Computed values

| Formula | Space group | Method | Average electron effective mass [m_0] |
|---|---|---|---|
| Y4Se3O4 | Amm2 | PBEsol | 0.13 |